Σ29 (423)[11-2] symmetric tilt grain boundary in bcc W by r²SCAN (remark: not checked against measurements) → work of separation (W_sep) 5.12 J/m²
the Σ19 (532)[-111] symmetric tilt grain boundary in rock-salt MgO by GGA-PBEsol (remark: not checked against measurements) → work of separation (W_sep) 1.85 J/m²
(210) twin boundary in monoclinic ZrO₂ by r²SCAN (remark: not checked against measurements; the cut leaves faces that lie above the crystal's plain ones) → work of separation (W_sep) 2.04 J/m²
Σ51(117)[11̄0] symmetric tilt GB in fcc Ag by GGA-PBEsol (remark: not checked against measurements; the cut leaves faces that lie above the crystal's plain ones) → work of separation (W_sep) 1.97 J/m²
C40 NbSi₂(0001)/C40 NbSi₂(0001) interface with 6.7 × 10¹⁴ Cl atoms/cm², stack order bottom → top, close-packed rows ∥ by RPBE (remark: the same calculation in r2SCAN missed its lab check; an idealized interface; the parted faces rebuild) → W_sep at the weakest cut 0.17 J/m²
the Σ3 (441)/(225)[1-10] asymmetric tilt grain boundary in CsCl-type RuAl by r²SCAN (remark: not checked against measurements) → work of separation (W_sep) 3.93 J/m²
Σ21 (541)[-111] symmetric tilt grain boundary in CsCl-type NiAl by GGA-PBEsol (remark: not checked against measurements) → work of separation (W_sep) 2.80 J/m²
[12̄10](101̄6) STGB of hcp Re by RPBE (remark: not checked against measurements; may depend on the cell's size) → work of separation (W_sep) 4.43 J/m²
the (43-74) twin boundary in hcp Ru by r²SCAN (remark: not checked against measurements; a lower structure may exist; may depend on the cell's size) → work of separation (W_sep) 5.08 J/m²
[11̄00](112̄6) STGB of hcp Ti by GGA-PBEsol (remark: not checked against measurements; a lower structure may exist; may depend on the cell's size) → work of separation (W_sep) 3.98 J/m²
fcc Cu(111)/Cl (7.5 atoms/nm²)/fcc Cu(111) interface, bottom-to-top order, close-packed directions parallel, both leads aligned by r²SCAN (remark: this method missed its lab check; an idealized interface) → W_sep at the weakest cut 0.26 J/m²
the Σ13 (431)[-111] symmetric tilt grain boundary in fluorite NiSi2 by RPBE (remark: not checked against measurements) → work of separation (W_sep) 1.29 J/m²
the Σ3 (771)/(113)[1-10] asymmetric tilt grain boundary in diamond-cubic C by HSE (remark: not checked against measurements; a lower structure may exist; may depend on the cell's size) → work of separation (W_sep) 8.98 J/m²
the Σ33 (714)[11-2] symmetric tilt grain boundary in CsCl-type RhAl by RPBE (remark: not checked against measurements) → work of separation (W_sep) 2.40 J/m²
Σ51 (1 1 10)[1-10] symmetric tilt grain boundary in bcc Nb by RPBE (remark: not checked against measurements) → work of separation (W_sep) 3.64 J/m²
Σ5 (210)[001] symmetric tilt grain boundary in rock-salt ZrN by GGA-PBEsol (remark: not checked against measurements) → work of separation (W_sep) 2.56 J/m²
the Σ37 (43-70) twin boundary in WC-type TaN by GGA-PBEsol (remark: not checked against measurements) → work of separation (W_sep) 4.68 J/m²
Σ49 (853)[-111] symmetric tilt grain boundary in fcc Al by GGA-PBEsol (remark: not checked against measurements) → work of separation (W_sep) 1.72 J/m²
the Σ9 (221)[1-10] symmetric tilt grain boundary in fcc Rh by GGA-PBEsol (remark: not checked against measurements) → work of separation (W_sep) 4.14 J/m²
Σ57 (445)[1-10] symmetric tilt grain boundary in fcc Ir by GGA-PBEsol (remark: not checked against measurements) → work of separation (W_sep) 4.24 J/m²
the (22-45)[1-100] symmetric tilt grain boundary in hcp Zr by GGA-PBEsol (remark: not checked against measurements; the work of separation may be too high; may not be converged; may depend on the cell's size; the boundary is a wide layer) → work of separation (W_sep) 3.26 J/m²
(120) twin boundary in monoclinic HfO₂ by HSE (remark: not checked against measurements; a lower structure may exist) → work of separation (W_sep) 1.70 J/m²
Pd3Si-terminated Fe2P-type Pd2Si(0001) / 2.8 O atoms per nm² / Pd3Si2-terminated Fe2P-type Pd2Si(0001) junction, bottom-to-top order, close-packed directions parallel, both leads aligned by RPBE (remark: the same calculation in r2SCAN missed its lab check; an idealized interface; the parted faces rebuild; a lower structure may exist) → W_sep at the weakest cut 1.73 J/m²
Σ25 (534)[11-2] symmetric tilt grain boundary in rock-salt TiN by GGA-PBEsol (remark: not checked against measurements) → work of separation (W_sep) 3.63 J/m²